According to DFT-LDA, TiO2:La,Cl (rutile, 1 La_Ti + 1 Cl_O in 16 f.u.) (lowest arrangement found, stress-free, space group P1, the ideal rutile cell's axes a ≤ b, single domain at 0 K and fixed strain) (remark: the same calculation in r2SCAN+rVV10 missed its lab check; the rutile cell can't hold a distortion that may lower it; functionals disagree on whether it's polar; the cell is polar, so this may be a frozen ferroelectric's response; undoped rutile TiO2 comes out much too soft) has a permittivity between fields of ±1 MV/cm (along a) of 81.3, a polarization induced by 1 MV/cm (along a, in the stiffer sense) of 6.60 μC/cm², an energy density stored at 1 MV/cm (along a, in the stiffer sense) of 3.12 J/cm³, a polarization induced by 1 MV/cm (along a, in the softer sense) of 7.61 μC/cm² and an energy density stored at 1 MV/cm (along a, in the softer sense) of 3.77 J/cm³. At the DFT (PBEsol) level, Y-doped anatase TiO2 with 2 Y substituting for Ti and 1 oxygen vacancy per 24 formula units (lowest arrangement found, stress-free, space group Pm, the ideal anatase cell's axes a ≤ b, single domain at 0 K and fixed strain) (remark: the same calculation in r2SCAN+rVV10 missed its lab check; seems to include a switch that may be irreversible; the cell is polar, so this may be a frozen ferroelectric's response) shows a permittivity between fields of ±1 MV/cm (along b) of 95.8, a polarization induced by 1 MV/cm (along b, in the stiffer sense) of 4.78 μC/cm², an energy density stored at 1 MV/cm (along b, in the stiffer sense) of 2.34 J/cm³, a polarization induced by 1 MV/cm (along b, in the softer sense) of 12.00 μC/cm² and an energy density stored at 1 MV/cm (along b, in the softer sense) of 2.65 J/cm³. According to DFT (PBEsol), rock-salt MgO with 2 Ti for Mg and 2 Mg vacancies in 16 formula units (lowest arrangement found, stress-free, space group C2/m, pseudocubic axes a ≤ b ≤ c, single domain at 0 K and fixed strain) (remark: not checked against measurements; r2SCAN+rVV10 misses the rise in permittivity seen in real (Be,Mg)O films) has a permittivity between fields of ±1 MV/cm (along b) of 19.8, a polarization induced by 1 MV/cm (along b) of 1.67 μC/cm² and an energy density stored at 1 MV/cm (along b) of 0.83 J/cm³. According to DFT-LDA, perovskite CaTiO3 with Ca partly replaced by 1 La and 1 K in 8 formula units (lowest arrangement found, stress-free, space group R3, pseudocubic axes a ≤ b ≤ c, single domain at 0 K and fixed strain) (remark: the same calculation in r2SCAN+rVV10 missed its lab check; the perovskite cell's tilts and polarity may come from its cation order; seems to include a switch that may be irreversible; the cell is polar, so this may be a frozen ferroelectric's response; r2SCAN+rVV10 overestimates undoped CaTiO3's permittivity) has a permittivity between fields of ±1 MV/cm (along c) of 318, a polarization induced by 1 MV/cm (along c, in the stiffer sense) of 7.49 μC/cm², an energy density stored at 1 MV/cm (along c, in the stiffer sense) of 3.42 J/cm³, a polarization induced by 1 MV/cm (along c, in the softer sense) of 48.71 μC/cm² and an energy density stored at 1 MV/cm (along c, in the softer sense) of 3.18 J/cm³. According to DFT (PBEsol), NaCl-type BaO with 1 Mg substituted for Ba per 16 formula units (stress-free, space group R3m, pseudocubic axes a ≤ b ≤ c, single domain at 0 K and fixed strain) (remark: not checked against measurements; the cell is polar, so this may be a frozen ferroelectric's response) has a permittivity between fields of ±1 MV/cm (along c) of 49.8, a polarization induced by 1 MV/cm (along c, in the stiffer sense) of 4.10 μC/cm², an energy density stored at 1 MV/cm (along c, in the stiffer sense) of 2.00 J/cm³, a polarization induced by 1 MV/cm (along c, in the softer sense) of 4.55 μC/cm² and an energy density stored at 1 MV/cm (along c, in the softer sense) of 2.28 J/cm³. According to DFT (PBEsol), BaTiO3 perovskite (2 In_Ti + 1 O vacancy per 8 f.u.) (lowest arrangement found, stress-free, space group P1, pseudocubic axes a ≤ b ≤ c, single domain at 0 K and fixed strain) (remark: the same calculation in r2SCAN+rVV10 missed its lab check; the cell is polar, so this may be a frozen ferroelectric's response) has a permittivity between fields of ±1 MV/cm (along c) of 36.5, a polarization induced by 1 MV/cm (along c, in the stiffer sense) of 2.69 μC/cm², an energy density stored at 1 MV/cm (along c, in the stiffer sense) of 1.32 J/cm³, a polarization induced by 1 MV/cm (along c, in the softer sense) of 3.60 μC/cm² and an energy density stored at 1 MV/cm (along c, in the softer sense) of 1.98 J/cm³.